Simulation summary

Q: What does r2SCAN give for tetragonal GaP (P4_2/mnm)?
A: The electron mass (in the ab plane) is 0.25 m_e and the electron mass (along c) is 0.38 m_e.
Measurements on GaP (F-43m) find an electron mass of 0.254 m_e. Measurements on GaP (zincblende, F-43m) find an electron mass of 0.35 m_e.

Task: estimate the r2SCAN result for monoclinic Ag3(PO4)2 (P2_1/c).
Answer: electron mass (along b) 1.5 m_e, electron mass (at 19° from the normal to the ab plane) 1.7 m_e and electron mass (at 19° from a) 13 m_e

Task: estimate the r2SCAN+U result for orthorhombic AgMnO2 (Cmcm).
Answer: electron mass (along c) 0.74 m_e, electron mass (along a) 0.79 m_e and electron mass (along b) 1.9 m_e

Task: estimate the r2SCAN+rVV10 result for trigonal Cs3KCd2Cl8 (P-3m1).
Answer: electron mass (in the ab plane) 0.51 m_e and electron mass (along c) 0.48 m_e